* Cu2Ag5(1 0 0) slab in C2/m, 14.2 Å thick film: HSE06 (remark: doubtful) work function 4.13 eV
* GaAgCa2N(0 1 0) slab in P21/m, 5.4 Å thick film: BEEF-vdW work function 3.17 eV
* AuPdCa2, slab model of the (110) surface, thickness ≈ 10 Å, Mg substituted for the outermost Ca: optB88-vdW work function 3.89 eV
* AuAsTe(1 0 0) slab in C2/m, 11.5 Å thick film: HSE06 work function 4.52 eV
* NbMoSe2Te2 in Cm, sheet, 2 layers: rev-vdW-DF2 (remark: doubtful) work function 5.12 eV
* V7Pt in I4/mmm, (100) surface, 8.4 Å film: HSE06 work function 4.82 eV
* GaInYLa(1 1 0) slab in F-43m, 10.5 Å thick film: rMS-RPBEl work function 3.01 eV
* MoTiSe4 in Cm, ultrathin sheet, thickness of 2 layers: LDA work function 5.73 eV
* RhPdZnGa, (110) film, about 8 Å thick, with Cd for the outermost Ga: BLYP (remark: doubtful) work function 4.22 eV
* Pb2Pd(1 0 0) slab in I4/mcm, 17.2 Å thick film: LDA work function 4.12 eV
* TaSr2O4(1 0 0) slab in I4/mmm, 10.0 Å thick film: PBEsol work function 2.62 eV
* ZnAg2Sc(0 0 1) slab in Cmcm, 9.2 Å thick film: mTASK work function 3.68 eV